Calculated properties

Formula  Case  Functional  Result
first transition state for hydrolysis of the Si-Ge bond of the SiGe cluster model Si(GeH₃)(OH)₂-GeH₃ in aqueous solution  2 further explicit waters, in pure water, associative path; at this point: Si-O forms  ωB97M-V/SMD//B3LYP-D4  Wiberg bond order (WBO) of the silicon–germanium bond to the leaving group 0.83; net atomic charge of the silicon centre from intrinsic atomic orbitals 1.20 e; leaving Ge atom charge (IAO) 0.06 e; bond order (Wiberg) of the nascent Si–O bond 0.20
first transition state for NH₃-assisted hydrolysis of the Si–Ge bond in Si(GeH₃)₂(OH)-GeH₃ (SiGe cluster model) in aqueous solution  3 further explicit waters, etchant at 1 mol/L, direct path with no adduct; at this point: Si-O forms, Si-Ge breaks and H transfer  ωB97M-V/SMD//B3LYP-D4  Wiberg bond order (WBO) of the silicon–germanium bond to the leaving group 0.69; net atomic charge of the silicon centre from intrinsic atomic orbitals 0.85 e; leaving Ge atom charge (IAO) -0.05 e; bond order (Wiberg) of the nascent Si–O bond 0.40
second transition state in the aqueous oxidation of the Si-Ge bond of Si(GeH3)(OH)F-GeH3 (a cluster model of SiGe) by peracetic acid  3 further explicit waters, etchant at 1 mol/L, multistep oxidation; at this point: Ge-O forms, Si-Ge breaks and O-O breaks  ωB97M-V/SMD//B3LYP-D4  Wiberg bond order (WBO) of the silicon–germanium bond to the leaving group 0.71; net atomic charge of the silicon centre from intrinsic atomic orbitals 1.29 e; leaving Ge atom charge (IAO) 0.18 e
TS1 (aqueous Si–Ge cleavage by OH⁻, Si(SiH₃)₂(OH)-GeH₃ cluster model of SiGe)  3 further explicit waters, etchant at 1 mol/L, associative path; at this point: Si-O forms and H transfer  ωB97M-V/SMD//B3LYP-D4  Wiberg bond order (WBO) of the silicon–germanium bond to the leaving group 0.94; net atomic charge of the silicon centre from intrinsic atomic orbitals 0.56 e; leaving Ge atom charge (IAO) 0.19 e; bond order (Wiberg) of the nascent Si–O bond 0.08
first transition state for NH₃-assisted hydrolysis of the Si–Ge bond in SiH(GeH₃)(OH)-GeH₃ (SiGe cluster model) in aqueous solution  3 further explicit waters, etchant at 1 mol/L, associative path; at this point: Si-O forms and H transfer  ωB97M-V/SMD//B3LYP-D4  Wiberg bond order (WBO) of the silicon–germanium bond to the leaving group 0.74; net atomic charge of the silicon centre from intrinsic atomic orbitals 0.93 e; leaving Ge atom charge (IAO) 0.01 e; bond order (Wiberg) of the nascent Si–O bond 0.42
intermediate in the aqueous oxidation of SiH₂(GeH₃)-GeH₃ (a cluster model of SiGe) by HO₂⁻ at the Si-Ge bond  1 further explicit water, etchant at 1 mol/L, multistep oxidation; at this point: adduct  ωB97M-V/SMD//B3LYP-D4  Wiberg bond order (WBO) of the silicon–germanium bond to the leaving group 0.91; net atomic charge of the silicon centre from intrinsic atomic orbitals 0.59 e; leaving Ge atom charge (IAO) 0.15 e; Wiberg bond index (WBI) for the new Si-O bond 0.40
TS1 (aqueous Si–Ge cleavage by OH⁻, SiH₂(GeH₃)-GeH₃ cluster model of SiGe)  1 further explicit water, etchant at 1 mol/L, associative path; at this point: Si-O forms  ωB97M-V/SMD//B3LYP-D4  Wiberg bond order (WBO) of the silicon–germanium bond to the leaving group 0.99; net atomic charge of the silicon centre from intrinsic atomic orbitals 0.35 e; leaving Ge atom charge (IAO) 0.22 e; bond order (Wiberg) of the nascent Si–O bond 0.11
the first transition state in the aqueous cleavage of the Si-Ge bond of SiH-Ge at a corner of a ten-atom cage cut from silicon and capped with H, as on a (111) face, with Si elsewhere (a cluster model of SiGe) by HF  3 further explicit waters, etchant at 1 mol/L, associative path; at this point: Si-F forms and H transfer  ωB97M-V/SMD//B3LYP-D4  Wiberg bond order (WBO) of the silicon–germanium bond to the leaving group 0.66; net atomic charge of the silicon centre from intrinsic atomic orbitals 0.47 e; leaving Ge atom charge (IAO) -0.14 e; bond order (Wiberg) of the nascent Si–F bond 0.32